Calculated properties

| crystal | case | functional | remark | result |
|---|---|---|---|---|
| free-standing HfO₂ slab (parent phase: monoclinic P21/c, orientation: (011), cation layers: 8) | with 1 H2O taken up on each face per 37 Å² cell | r2SCAN+rVV10 | not checked against measurements | effective coordination number in cation layer 1 from the surface, averaged over both faces 5.8; effective coordination number in cation layer 2 from the surface, averaged over both faces 6.7; effective coordination number in cation layer 3 from the surface, averaged over both faces 6.8; effective coordination number in cation layer 4 from the surface, averaged over both faces 6.7 |
| unsupported 6-cation-layer (001) slab cleaved from ferroelectric o-ZrO₂ (Pca21) | polar axis c, with 4 H2O taken up on each face and 1 × (H⁺ taken off on the positive face and H⁺ added on the negative face) per 27 Å² cell | r2SCAN+rVV10 | not checked against measurements | effective coordination number (ECN) in cation layer 1, counting from the positively polarised face 6.7; effective coordination number (ECN) in cation layer 2, counting from the positively polarised face 6.8; effective coordination number (ECN) in cation layer 3, counting from the positively polarised face 6.8; effective coordination number (ECN) in cation layer 4, counting from the positively polarised face 6.8; effective coordination number (ECN) in cation layer 5, counting from the positively polarised face 6.7; effective coordination number (ECN) in cation layer 6, counting from the positively polarised face 6.8 |